Computed values

According to r²SCAN, monoclinic Fe2S3Tl [P2_1/m] has an elastic modulus c11 of 26.8 GPa, an elastic modulus c12 of 10.9 GPa, an elastic modulus c13 of 10.3 GPa, an elastic modulus c22 of 77.5 GPa, an elastic modulus c23 of 9.7 GPa and an elastic modulus c33 of 26.6 GPa. At the r²SCAN+U level, monoclinic NiO12P4Zn [C2/c] shows an elastic modulus c46 of -3.0 GPa. At the r²SCAN+U level, ZnNiScO4 [C2/c] shows an elastic modulus c11 of 246 GPa, an elastic modulus c12 of 149 GPa, an elastic modulus c13 of 134 GPa, an elastic modulus c22 of 229 GPa, an elastic modulus c23 of 128 GPa and an elastic modulus c33 of 234 GPa. At the r²SCAN+U level, rhombohedral Fe3MnNi2O24P6 [R3] shows an elastic modulus c15 of 2.7 GPa. At the r²SCAN level, trigonal In2Ni2Sc [P-3m1] shows an elastic modulus c11 of 173 GPa, an elastic modulus c12 of 72.4 GPa, an elastic modulus c13 of 62.3 GPa, an elastic modulus c33 of 237 GPa, an elastic modulus c44 of 50.7 GPa and an elastic modulus c14 of 8.4 GPa. According to r²SCAN+rVV10, AgSe2O5 [C2/c] has an elastic modulus c46 of -0.9 GPa. At the r²SCAN level, orthorhombic AuPtZn2 [Pmmm] shows an elastic modulus c44 of 56.4 GPa, an elastic modulus c55 of 38.7 GPa and an elastic modulus c66 of 60.4 GPa. At the r²SCAN level, Hf2TiNi4As4 [Pm] shows an elastic modulus c46 of 0.5 GPa. According to r²SCAN+rVV10, triclinic C9H14CdKN3O10 [P-1] has an elastic modulus c44 of 11.0 GPa, an elastic modulus c55 of 11.2 GPa, an elastic modulus c66 of 18.0 GPa, an elastic modulus c14 of 8.9 GPa, an elastic modulus c15 of 3.6 GPa and an elastic modulus c16 of 5.9 GPa. At the r²SCAN level, Ni6AlSi [P4/mmm] shows an elastic modulus c11 of 320 GPa, an elastic modulus c12 of 171 GPa, an elastic modulus c13 of 170 GPa, an elastic modulus c33 of 320 GPa, an elastic modulus c44 of 148 GPa and an elastic modulus c66 of 147 GPa. According to r²SCAN, monoclinic Ca8GeSn2 [C2/m] has an elastic modulus c44 of 27.6 GPa, an elastic modulus c55 of 11.0 GPa, an elastic modulus c66 of 28.0 GPa, an elastic modulus c15 of -7.3 GPa, an elastic modulus c25 of 1.4 GPa and an elastic modulus c35 of -4.3 GPa. According to r²SCAN, tetragonal CLa5S4 [I4/m] has an elastic modulus c16 of 23.4 GPa. According to r²SCAN, orthorhombic Ca3In2Zn2 [Cmmm] has an elastic modulus c11 of 61.2 GPa, an elastic modulus c12 of 33.3 GPa, an elastic modulus c13 of 34.6 GPa, an elastic modulus c22 of 62.5 GPa, an elastic modulus c23 of 24.7 GPa and an elastic modulus c33 of 48.8 GPa. At the r²SCAN level, Zr2IrZn [Amm2] shows an elastic modulus c44 of 30.7 GPa, an elastic modulus c55 of 82.4 GPa and an elastic modulus c66 of 94.1 GPa. According to r²SCAN+U, triclinic Co3Mg2O8 [P-1] has an elastic modulus c45 of 0.8 GPa, an elastic modulus c46 of -12.7 GPa and an elastic modulus c56 of -1.0 GPa. According to r²SCAN, tetragonal N4ScZr4 [I4/m] has an elastic modulus c11 of 360 GPa, an elastic modulus c12 of 122 GPa, an elastic modulus c13 of 110 GPa, an elastic modulus c33 of 437 GPa, an elastic modulus c44 of 120 GPa and an elastic modulus c66 of 133 GPa. According to r²SCAN+U+rVV10, triclinic Br2CoO3Sb2 [P-1] has an elastic modulus c11 of 87.3 GPa, an elastic modulus c12 of 32.3 GPa, an elastic modulus c13 of 19.7 GPa, an elastic modulus c22 of 58.6 GPa, an elastic modulus c23 of 12.4 GPa and an elastic modulus c33 of 28.2 GPa. According to r²SCAN+U, orthorhombic Fe2MgO5 [Cmcm] has an elastic modulus c11 of 215 GPa, an elastic modulus c12 of 97.5 GPa, an elastic modulus c13 of 94.1 GPa, an elastic modulus c22 of 230 GPa, an elastic modulus c23 of 70.8 GPa and an elastic modulus c33 of 254 GPa. According to r²SCAN, SrPdGa3 [I4mm] has an elastic modulus c11 of 118 GPa, an elastic modulus c12 of 27.5 GPa, an elastic modulus c13 of 60.6 GPa, an elastic modulus c33 of 118 GPa, an elastic modulus c44 of 34.8 GPa and an elastic modulus c66 of 26.3 GPa. At the r²SCAN level, orthorhombic InMgZr4 [Cmmm] shows an elastic modulus c11 of 95.7 GPa, an elastic modulus c12 of 65.9 GPa, an elastic modulus c13 of 83.1 GPa, an elastic modulus c22 of 111 GPa, an elastic modulus c23 of 63.0 GPa and an elastic modulus c33 of 98.8 GPa. At the r²SCAN level, rhombohedral ordered Sr0.25Ca0.75Rh2 [R3m] shows an elastic modulus c11 of 196 GPa, an elastic modulus c12 of 103 GPa, an elastic modulus c13 of 95.1 GPa, an elastic modulus c33 of 199 GPa, an elastic modulus c44 of 43.6 GPa and an elastic modulus c14 of -6.7 GPa. At the r²SCAN level, orthorhombic monostrontium ruthenate [Cmmm] shows an elastic modulus c44 of 57.2 GPa, an elastic modulus c55 of 65.3 GPa and an elastic modulus c66 of 35.5 GPa. According to r²SCAN, LaAu4Ga3 [P4/mmm] has an elastic modulus c11 of 140 GPa, an elastic modulus c12 of 59.6 GPa, an elastic modulus c13 of 87.1 GPa, an elastic modulus c33 of 167 GPa, an elastic modulus c44 of 19.4 GPa and an elastic modulus c66 of 15.8 GPa. At the r²SCAN level, LaTa4O12 [Im-3m] shows an elastic modulus c11 of 475 GPa, an elastic modulus c12 of 85.6 GPa and an elastic modulus c44 of 81.9 GPa.